Calculated properties

| crystal | symmetry | system | functional | result |
|---|---|---|---|---|
| VW | #65 | (001)-plane biaxial strain: -3% | CHGNet 0.3.0 (machine-learned potential) | volume 14.6 Å³/atom |
| MgHgSeTe | #160 | uniaxially strained by -1.5% along [1-100] | MACE-MPA-0 (machine-learned potential) | volume 32.1 Å³/atom |
| AuCuSn2 | #51 | +4.5% shear, axes [100] and [001] | PBE | density of states within about 0.2 eV of the Fermi level 0.354 states/eV per atom |
| Cd2HfTiO6 | #146 | - | PBEsol | lattice constant a 5.438 Å; lattice constant c 13.94 Å; density 7.635 g/cm³; mean distance to the nearest neighbour 2.021 Å; shortest distance from Cd to its first shell of neighbours 2.202 Å; longest distance from Cd to its first shell of neighbours 2.493 Å |